## ordered ScSe0.75S0.25(010) (Cmmm)
r2SCAN results
surface energy: 0.54 J/m²

## YIn3N4(31-3) (Cm)
r2SCAN results
surface energy: 1.38 J/m²

## AgCd2InS4 (I-42m), (001) surface
r2SCAN+rVV10 results
surface energy: 0.69 J/m²

## Ca6CdMnO8(201) (P4/mmm)
r2SCAN+U results
surface energy: 1.00 J/m²

## YScO3(100) (Pnma)
r2SCAN results
surface energy: 1.43 J/m²

## Hg2ZnS3 (Cc), (010) surface
r2SCAN results
surface energy: 0.32 J/m²

## Cd2ZnTe3(100) (Imm2)
r2SCAN+rVV10 results
surface energy: 0.38 J/m²

## MgAg2Sn(110) (Fm-3m)
r2SCAN results
surface energy: 0.45 J/m²

## Li2Ni12Si7(12-31) (P-6), no spin
r2SCAN results
surface energy: 1.67 J/m²

## Fe2Ni3 (I4/mmm), (107) surface
r2SCAN results
surface energy: 2.47 J/m²

## CaCo2O4 (Pnma), (201) surface, no spin
r2SCAN results
surface energy: 2.03 J/m²

## Nb4Ru(20-1) (C2/m)
r2SCAN results
surface energy: 2.63 J/m²

## Pd2CuBe(001) (P4/mmm)
r2SCAN results
surface energy: 1.77 J/m²

## trigonal Cr2S3(2-1-12)
r2SCAN results
surface energy: 0.88 J/m²

## C-type GaP3O9(130) (Cc)
r2SCAN results
remark: perhaps lowered by a distortion
surface energy: 1.25 J/m²

## InBi(210) (Fm-3m)
r2SCAN+rVV10 results
surface energy: 0.55 J/m²

## Cs2PdAs2 (Cmcm), (110) surface
r2SCAN+rVV10 results
surface energy: 0.30 J/m²

## Ba2CdAsP(011) (Cmc21)
r2SCAN results
surface energy: 0.62 J/m²

## Co3Ni13 (Im-3m), (111) surface
r2SCAN+rVV10 results
surface energy: 2.49 J/m²

## SrPd2Bi2 (P21/m), (103) surface
r2SCAN+rVV10 results
surface energy: 0.82 J/m²

## Zr3CdO (Pm-3m), (111) surface
r2SCAN results
surface energy: 1.51 J/m²

## MgRu2P(150) (Cmcm)
r2SCAN results
surface energy: 1.73 J/m²

## BiSc3S6(20-1) (P21/m)
r2SCAN+rVV10 results
surface energy: 0.62 J/m²

## V3Ni(110) (Pm-3n)
r2SCAN results
surface energy: 2.98 J/m²